optB88-vdW//rev-vdW-DF2 gives the reaction Ir(cod)Cp(g) + 67/2 H2O2(g) → Ir(s) + 12 CO2(g) + CO(g) + 42 H2O(g) (cod: 1,5-cyclooctadiene) (remark: this method missed its lab check, putting depositions too far uphill) a reaction energy (electronic) of -102.98 eV, a free energy change of the reaction at 200 °C, 1 bar of each gas of -117.32 eV, a free energy change of the reaction at 300 °C, 1 bar of each gas of -120.15 eV and a free energy change of the reaction at 400 °C, 1 bar of each gas of -122.90 eV.
optB88-vdW//rev-vdW-DF2 predicts that the reaction Cu(dmap)2(g) + [Al(N(CH3)2)3]2(g) → Cu(s) + 2 Al(N(CH3)2)2(dmap)(g) + 2 CH3NCH2(g) + H2(g) (dmap: 1-dimethylamino-2-propoxide) (remark: this method missed its lab check, putting depositions too far uphill) has a reaction energy (electronic) of 0.36 eV, a free energy change of the reaction at 200 °C, 1 bar of each gas of -2.42 eV, a free energy change of the reaction at 300 °C, 1 bar of each gas of -2.92 eV and a free energy change of the reaction at 400 °C, 1 bar of each gas of -3.41 eV.
RPBE//rev-vdW-DF2 predicts that the reaction TaH3Cp2(g) + 2 SiH4(g) → TaSi2(s) + 5 C2H2(g) + 11/2 H2(g) (remark: this method missed its lab check, putting depositions too far uphill) has a reaction energy (electronic) of 9.01 eV, a free energy change of the reaction at 200 °C, 1 bar of each gas of 3.23 eV, a free energy change of the reaction at 300 °C, 1 bar of each gas of 2.16 eV and a free energy change of the reaction at 400 °C, 1 bar of each gas of 1.06 eV.
optB88-vdW//rev-vdW-DF2 gives MoSi2(s) formation via Mo(PF3)6(g) + 4 SiH2I2(g) → MoSi2(s) + 2 SiI4(g) + 6 PF3(g) + 4 H2(g) (remark: this method missed its lab check, putting depositions too far uphill) a reaction energy (electronic) of 1.77 eV, a free energy change of the reaction at 200 °C, 1 bar of each gas of -3.35 eV, a free energy change of the reaction at 300 °C, 1 bar of each gas of -4.30 eV and a free energy change of the reaction at 400 °C, 1 bar of each gas of -5.24 eV.
optB88-vdW//rev-vdW-DF2 gives the reaction Ni(EtCp)2(g) + 5/2 (CH3)3CNH2(g) → Ni(s) + 43/4 C2H4(g) + 5/2 HCN(g) (remark: this method missed its lab check, putting depositions too far uphill) a reaction energy (electronic) of 11.08 eV, a free energy change of the reaction at 200 °C, 1 bar of each gas of 2.50 eV, a free energy change of the reaction at 300 °C, 1 bar of each gas of 0.93 eV and a free energy change of the reaction at 400 °C, 1 bar of each gas of -0.63 eV.
r2SCAN+rVV10//rev-vdW-DF2 gives the reaction Ti(CH3)2Cp2(g) + Si2H6(g) → TiSi2(s) + 4 CH3CCH(g) + 3 H2(g) (remark: this method missed its lab check, putting depositions too far uphill) a reaction energy (electronic) of 6.34 eV, a free energy change of the reaction at 200 °C, 1 bar of each gas of 2.39 eV, a free energy change of the reaction at 300 °C, 1 bar of each gas of 1.64 eV and a free energy change of the reaction at 400 °C, 1 bar of each gas of 0.90 eV.
rev-vdW-DF2 gives Pt(CH3)2(CO)2(g) + 2 N2O(g) → Pt(s) + 4 CO(g) + 3 H2(g) + 2 N2(g) (remark: this method missed its lab check, putting depositions too far uphill) a reaction energy (electronic) of -0.68 eV, a free energy change of the reaction at 200 °C, 1 bar of each gas of -5.27 eV, a free energy change of the reaction at 300 °C, 1 bar of each gas of -6.05 eV and a free energy change of the reaction at 400 °C, 1 bar of each gas of -6.84 eV.
optB88-vdW//rev-vdW-DF2 gives the reaction 1/2 [RhCl(CO)2]2(g) + 1/6 SiH4(g) → Rh(s) + 1/6 SiCl2(g) + 2 CO(g) + 2/3 HCl(g) (remark: this method missed its lab check, putting depositions too far uphill) a reaction energy (electronic) of 1.65 eV, a free energy change of the reaction at 200 °C, 1 bar of each gas of 0.07 eV, a free energy change of the reaction at 300 °C, 1 bar of each gas of -0.23 eV and a free energy change of the reaction at 400 °C, 1 bar of each gas of -0.53 eV.
rev-vdW-DF2 predicts that the reaction Zr(CH3O)(MeCp)2(CH3)(g) + 3 Al(CH3)3(g) → ZrAl3(s) + 11/3 cyclo[C(CH2)CHCHCHCH](g) + CO(g) + 25/2 H2(g) (remark: this method missed its lab check, putting depositions too far uphill) has a reaction energy (electronic) of 12.31 eV, a free energy change of the reaction at 200 °C, 1 bar of each gas of 3.28 eV, a free energy change of the reaction at 300 °C, 1 bar of each gas of 1.87 eV and a free energy change of the reaction at 400 °C, 1 bar of each gas of 0.44 eV.
RPBE//rev-vdW-DF2 gives the reaction 2 Ni(dmap)2(g) + 7 Al(CH3CH(CH2)CH3)3(g) → Ni2Al3(s) + 4 Al(CH3CH(CH2)CH3)2(dmap)(g) + 13 CH3C(CH2)CH3(g) + 13/2 H2(g) (dmap: 1-dimethylamino-2-propoxide) (remark: this method missed its lab check, putting depositions too far uphill) a reaction energy (electronic) of -4.16 eV, a free energy change of the reaction at 200 °C, 1 bar of each gas of -15.89 eV, a free energy change of the reaction at 300 °C, 1 bar of each gas of -17.96 eV and a free energy change of the reaction at 400 °C, 1 bar of each gas of -20.04 eV.
r2SCAN+rVV10//rev-vdW-DF2 predicts that the reaction ZrCp2Cl2(g) + 2 SiH4(g) → ZrSi2(s) + 2 CpH(g) + 2 H2(g) + 2 HCl(g) (remark: this method missed its lab check, putting depositions too far uphill) has a reaction energy (electronic) of 3.48 eV, a free energy change of the reaction at 200 °C, 1 bar of each gas of 1.56 eV, a free energy change of the reaction at 300 °C, 1 bar of each gas of 1.18 eV and a free energy change of the reaction at 400 °C, 1 bar of each gas of 0.79 eV.
RPBE//rev-vdW-DF2 predicts that the reaction [Cu(Me-amd)]2(g) → 2 Cu(s) + 7/2 C(s) + 2 N2(g) + 9/2 CH4(g) (Me-amd: N,N'-dimethylacetamidinate) (remark: this method missed its lab check, putting depositions too far uphill) has a reaction energy (electronic) of -4.33 eV, a free energy change of the reaction at 200 °C, 1 bar of each gas of -8.33 eV, a free energy change of the reaction at 300 °C, 1 bar of each gas of -9.06 eV and a free energy change of the reaction at 400 °C, 1 bar of each gas of -9.79 eV.
optB88-vdW//rev-vdW-DF2 predicts that the reaction 2 ScSi(s) + Si2Cl6(g) → 2 ScCl3(s) + 4 Si(s) (remark: not checked against measurements) has a reaction energy (electronic) of -6.45 eV, a free energy change of the reaction at 200 °C, 1 bar of each gas of -5.40 eV, a free energy change of the reaction at 300 °C, 1 bar of each gas of -5.19 eV and a free energy change of the reaction at 400 °C, 1 bar of each gas of -4.99 eV.
RPBE//rev-vdW-DF2 predicts that the reaction Ni(dmap)2(g) + Al(CH3CH(CH2)CH3)3(g) → NiAl(s) + 2 CH3N(CH3)CH2C(CH3)O(g) + 3 CH3C(CH2)CH3(g) + 5/2 H2(g) (dmap: 1-dimethylamino-2-propoxide) (remark: this method missed its lab check, putting depositions too far uphill) has a reaction energy (electronic) of 0.27 eV, a free energy change of the reaction at 200 °C, 1 bar of each gas of -4.84 eV, a free energy change of the reaction at 300 °C, 1 bar of each gas of -5.74 eV and a free energy change of the reaction at 400 °C, 1 bar of each gas of -6.65 eV.
RPBE//rev-vdW-DF2 gives the reaction 5 Ti(C6H6)2(g) + 3 SiH3CH3(g) → Ti5Si3(s) + 10 C6H6(g) + 3/2 C2H4(g) + 6 H2(g) (remark: this method missed its lab check, putting depositions too far uphill) a reaction energy (electronic) of -5.61 eV, a free energy change of the reaction at 200 °C, 1 bar of each gas of -11.50 eV, a free energy change of the reaction at 300 °C, 1 bar of each gas of -12.65 eV and a free energy change of the reaction at 400 °C, 1 bar of each gas of -13.80 eV.
optB88-vdW//rev-vdW-DF2 predicts that the reaction 4 Pt(s) + B2H6(g) → 2 Pt2B(s) + 3 H2(g) (remark: not checked against measurements) has a reaction energy (electronic) of -0.87 eV, a free energy change of the reaction at 200 °C, 1 bar of each gas of -2.36 eV, a free energy change of the reaction at 300 °C, 1 bar of each gas of -2.59 eV and a free energy change of the reaction at 400 °C, 1 bar of each gas of -2.84 eV.